DFT results

We ran r2SCAN+rVV10 on InCl3 adsorbed on bare monoclinic ZrO2(-111) (coverage 0.75 per nm², intact) and found that its shortest bond length between an Cl atom of the adsorbate and an Zr atom of the surface is 2.75 Å, its shortest bond length between an In atom of the adsorbate and an O atom of the surface is 2.04 Å and its largest In-Cl bond length change, adsorbed minus free molecule is 0.167 Å.